First-principles data

Calculations on ZnGeO₃ (Amm2, no. 38) with HSE06 hybrid DFT yield an a-axis lattice constant of 3.008 Å, a lattice parameter b of 5.569 Å, a c-axis length of 8.568 Å, a mass density of 4.304 g/cc and a mean nearest-neighbour distance of 1.796 Å.
With r2SCAN meta-GGA, we obtain for WRu2Ni (P4/mmm) (-1% uniaxial strain along [001]) an a-axis lattice constant of 3.836 Å, a c-axis length of 3.607 Å, a mass density of 13.91 g/cc, a mean nearest-neighbour distance of 2.633 Å, a min. Ru–1NN distance of 2.633 Å and a longest Ru–neighbour distance in the first coordination sphere of 2.712 Å.
Calculations on MgGa₂SnN₄ (Pmm2, no. 25) with r2SCAN meta-GGA yield an a-axis lattice constant of 3.294 Å, a lattice parameter b of 6.601 Å, a c-axis length of 4.667 Å, a mass density of 5.539 g/cc and a mean nearest-neighbour distance of 1.973 Å.
Calculations on SrMoF₆ (C2/m, no. 12) (+0.75% biaxial strain in the (100) plane) with DFT (PBEsol) yield an a-axis lattice constant of 6.751 Å, a lattice parameter b of 6.618 Å, a c-axis length of 5.494 Å, a mass density of 4.274 g/cc, a mean nearest-neighbour distance of 2.019 Å and a min. F–1NN distance of 1.920 Å.
With DFT (PBEsol), we obtain for SnPbGe3Si3 (Pm) an a-axis lattice constant of 7.169 Å, a lattice parameter b of 4.135 Å, a c-axis length of 7.171 Å, a mass density of 5.222 g/cc, a mean nearest-neighbour distance of 2.484 Å and an angle β between the conventional lattice vectors a and c of 110.0 °.
Calculations on In₇As₆Sb (R3m, no. 160) with r2SCAN meta-GGA yield an a-axis lattice constant of 4.366 Å, a c-axis length of 74.88 Å, a mass density of 5.540 g/cc and a mean nearest-neighbour distance of 2.655 Å.
With r2SCAN meta-GGA, we obtain for KCuCl2 (I-42d) (+1.5% biaxial strain in the (001) plane) an a-axis lattice constant of 7.223 Å, a c-axis length of 7.417 Å, a mass density of 2.979 g/cc, a mean nearest-neighbour distance of 2.550 Å, a min. Cl–1NN distance of 2.342 Å and a longest Cl–neighbour distance in the first coordination sphere of 2.342 Å.
Calculations on beta-Si₃N₄ (P6₃/m, no. 176) with r2SCAN meta-GGA yield an a-axis lattice constant of 7.606 Å, a c-axis length of 2.906 Å, a mass density of 3.201 g/cc and a mean nearest-neighbour distance of 1.732 Å. In experiments on Si3N4 (P63/m), a = 7.608, c = 2.911 Å (β (hP14)) and the density is 3.1 g/cm³ (β, ceramic, hot-pressed).
With HSE06+D3, we obtain for LaH₂Br (R3̄m, no. 166) an a-axis lattice constant of 4.020 Å, a c-axis length of 32.07 Å, a mass density of 4.902 g/cc, a mean nearest-neighbour distance of 2.523 Å, a min. H–1NN distance of 2.332 Å and a longest H–neighbour distance in the first coordination sphere of 2.687 Å.
Calculations on ordered Ga₀.₂₅In₀.₇₅As (P2/m, no. 10) (at 3 GPa) with r2SCAN meta-GGA yield an a-axis lattice constant of 6.623 Å, a lattice parameter b of 3.859 Å, a c-axis length of 6.708 Å, a mass density of 6.915 g/cc, a mean nearest-neighbour distance of 2.725 Å and a min. Ga–1NN distance of 2.686 Å.
Calculations on TiSnS₂Se₂ (C2, no. 5) with r2SCAN meta-GGA yield an a-axis lattice constant of 8.132 Å, a lattice parameter b of 10.37 Å, a c-axis length of 5.736 Å, a mass density of 3.728 g/cc, a mean nearest-neighbour distance of 2.341 Å and an average bond length from S to its 2 closest atoms of 2.348 Å.
With r²SCAN+D3(BJ), we obtain for InSbS3 (C2/m) an a-axis lattice constant of 18.93 Å, a lattice parameter b of 3.983 Å, a c-axis length of 6.464 Å, a mass density of 4.542 g/cc, a mean nearest-neighbour distance of 2.532 Å and an angle β between the conventional lattice vectors a and c of 93.31 °.
Calculations on ordered Ge₀.₅Si₀.₅C (P4̄m2, no. 115) (at 2 GPa) with r2SCAN meta-GGA yield an a-axis lattice constant of 3.147 Å, a c-axis length of 4.443 Å, a mass density of 4.708 g/cc, a mean nearest-neighbour distance of 1.909 Å, a min. Si–1NN distance of 1.891 Å and a longest Si–neighbour distance in the first coordination sphere of 1.891 Å.
With r2SCAN meta-GGA, we obtain for GeSi₅ (Imm2, no. 44) (at 4 GPa) an a-axis lattice constant of 3.822 Å, a lattice parameter b of 11.46 Å, a c-axis length of 5.400 Å, a mass density of 2.992 g/cc, a mean nearest-neighbour distance of 2.330 Å and a min. Ge–1NN distance of 2.360 Å.
With r2SCAN meta-GGA, we obtain for MgHf₂O₅ (Cmcm, no. 63) an a-axis lattice constant of 3.952 Å, a lattice parameter b of 10.30 Å, a c-axis length of 10.41 Å, a mass density of 7.233 g/cc and a mean nearest-neighbour distance of 2.015 Å.
With r2SCAN meta-GGA, we obtain for rhombohedral Ca₃SiO₅ (R3m, no. 160) (+1% uniaxial strain along [0001]) an a-axis lattice constant of 7.104 Å, a c-axis length of 25.39 Å, a mass density of 3.074 g/cc, a mean nearest-neighbour distance of 1.954 Å, a min. Si–1NN distance of 1.622 Å and a longest Si–neighbour distance in the first coordination sphere of 1.660 Å. When unstrained Ca3SiO5 (R, R3m) is measured, a = 7.057, c = 24.974 Å (single crystal, stabilized with Sr, single-crystal X-ray diffraction). When unstrained Ca3SiO5 (rhombohedral, R3m) is measured, the density is 3.22 g/cm³.